Q: What does HSE06-D3(BJ)//r2SCAN+rVV10 give for the etch step (*Si)2(*SiH)SiH + CF2(g) → (*Si)(*SiH)SiH-CF2-*Si (CF2 inserting into the Si-Si back bond) on Si(100)(2×1)-H, one H atop each dimer atom (1.18 nm² cell) (remark: not checked against measurements)?
A: The E_ads before reaction (negative = bound) is -0.18 eV and the ΔE from the separated reactants to the product is -1.68 eV.